| Compound | Space group | Case | Method | Remark | Result |
|---|---|---|---|---|---|
| S$_2$Zr | #186 | (0001) in-plane biaxial strain of +0.5% | r²SCAN+rVV10 | - | average volume per atom 23.3 Å^3/atom |
| AlB$_2$N$_3$ | #36 | - | DFT (LDA) | doubtful: it includes the strain energy of another functional's geometry | enthalpy of formation -1.44 eV atom⁻¹ |
| LiSe$_2$Yb | #166 | - | DFT-PBEsol | - | average volume per atom 21.5 Å^3/atom |
| Cu$_2$MgO$_2$Se$_2$Sr$_2$ | #139 | - | MACE-MPA-0 (machine-learned potential) | - | lowest zone-centre optic mode frequency (negative when imaginary) 22.61 1/cm |